* Mn2Co in Cmcm, (010) surface: r2SCAN surface energy 2.26 J/m2
* AgGaS4Sn in I-4, (112) slab: r2SCAN+rVV10 surface energy 0.60 J/m2
* BiLi3S3 in P-31m, (11-21) slab: r2SCAN surface energy 0.34 J/m2
* HoGeSi in Cmcm, (041) surface: r2SCAN surface energy 0.84 J/m2
* PdY4Zn in F-43m, (110) slab: r2SCAN surface energy 1.17 J/m2
* BiAsTeSe2 in R3m, (01-18) surface: r2SCAN+rVV10 surface energy 0.36 J/m2
* Pt2Ti3Zn in P-3m1, (0001) slab: r2SCAN surface energy 1.69 J/m2
* Mg3CdSe4 in Pmn21, (010) surface: r2SCAN+rVV10 surface energy 0.53 J/m2
* Co3Fe2Si in P-3m1, (01-12) slab: r2SCAN surface energy 2.41 J/m2
* BMoW in Fmmm, (111) slab: r2SCAN surface energy 3.27 J/m2
* Hf6In2N in P-3m1, (10-10) surface: r2SCAN surface energy 1.58 J/m2
* Na2ZrTeO6 in P21/c, (001) surface: r2SCAN (remark: may be polar) surface energy 1.62 J/m2
* GeHfIr in Pnma, (100) slab: r2SCAN surface energy 1.99 J/m2
* CCo2Ta4 in Fd-3m, (100) slab: r2SCAN surface energy 3.37 J/m2
* CaGa3LaOS6 in P21, (11-1) slab: r2SCAN+rVV10 surface energy 0.86 J/m2
* Li4WO5 in I4, (110) surface: r2SCAN surface energy 0.61 J/m2
* MnFe5 in Amm2, (010) surface: r2SCAN surface energy 2.01 J/m2
* MnSn(BO3)2 in R-3, (10-17) surface: r2SCAN+U surface energy 1.01 J/m2
* P2S3 (diphosphorus trisulfide) in Pnma, (100) slab: r2SCAN+rVV10 surface energy 0.19 J/m2
* HgOZr3 in Pm-3m, (211) slab: r2SCAN+rVV10 surface energy 1.81 J/m2
* HfZn in Pm-3m, (310) slab: r2SCAN+rVV10 surface energy 2.39 J/m2
* B2Mo2Ta in P4/mbm, (111) slab: r2SCAN surface energy 2.97 J/m2
* CdMg2Se5Zn2 in C2, (30-1) slab: r2SCAN surface energy 0.45 J/m2
* Nb2PdS6 in C2/m, (20-1) slab: r2SCAN+rVV10 surface energy 0.20 J/m2